Computed values

Calculations on 2H-SnS2 in No. 164 (shear strain of +1.8% between the [1-100] and [0001] directions) with vdW-DF-cx yield a calculated Eg (direct) of 1.287 eV. Experiment gives unstrained SnS2 (CdI2 type, P-3m1) a smallest direct gap of 2.88 eV (single crystal, forbidden direct transitions, optical absorption).
Calculations on α-NaS in P-62m with TPSS (remark: doubtful: it includes the strain energy of another functional's geometry) yield a relative energy vs. the P63/mmc polymorph of 4.23 meV/atom.
With EAM (force field), we obtain for Fe2Co2Pt in R3m a GH of 44.88 GPa, a polycrystalline Young's modulus (Hill) of 122.9 GPa, an elastic stiffness constant C11 of 250.2 GPa, an elastic stiffness constant C12 of 126.8 GPa, an elastic stiffness constant C13 of 97.41 GPa and an elastic stiffness constant C33 of 265.9 GPa.
With hybrid DFT (HSE06), we obtain for rhombohedral Cr2Te3 (chromium telluride) in No. 148 a largest local spin magnetic moment μ_spin of 3.290 μB. In the lab, Cr2Te3 (P-31c) shows an ordered moment of 2.1 μB (for Cr, neutron diffraction).
Calculations on orthorhombic ZnNiB (zinc nickel boride) in No. 31 with WC yield an average volume per atom of 10.5 Å3/atom.
Calculations on monoclinic Hf2Zr5N7 (hafnium zirconium nitride) in No. 12 (33% unlike-species pairs, C2/m ordering) with DFT (r2SCAN) yield a ΔHf of -1.99 eV per atom.
Calculations on cubic InSb (indium antimonide) in No. 216 (using the GaSb cell parameters) with DFT (r2SCAN) yield a GH of 19.15 GPa, a polycrystalline Young's modulus (Hill) of 54.11 GPa, an elastic stiffness constant C11 of 118.2 GPa, an elastic stiffness constant C12 of 95.44 GPa and an elastic stiffness constant C44 of 27.16 GPa. When unstrained InSb (zincblende, F-43m) is measured, the shear modulus is 24.2 GPa (isotropic polycrystal average) and the Young's modulus is 61.9 GPa (isotropic polycrystal average).
Calculations on tetragonal ordered Ge0.5Si0.5C in No. 115 with MACE-MPA-0 (machine-learned potential) yield an average volume per atom of 11.4 Å3/atom.
Calculations on trigonal InGa2N3 (indium gallium nitride) in No. 156 with AM05 yield a calculated Eg (direct) of 0.341 eV.
With PET-MAD-S 1.6 (machine-learned potential), we obtain for In2Ga3PSb4 in R3m an elastic stiffness constant C44 of 23.58 GPa, a VRH Poisson's ratio of 0.274, a Vickers hardness (empirical model) of 3.817 GPa, an aggregate compressional wave velocity VP of 3.885 km s⁻¹, a polycrystalline shear wave velocity of 2.169 km s⁻¹ and a θD^el of 232.5 K.
Calculations on tetragonal LiAlTi2O6 (lithium aluminum titanium oxide) in No. 123 with DFT (LDA) yield an average volume per atom of 10.6 Å3/atom.
Calculations on AuSn8Sb in C222 (+1.5% biaxial strain in the (001) plane) with DFT (r2SCAN) yield an average volume per atom of 28.0 Å3/atom.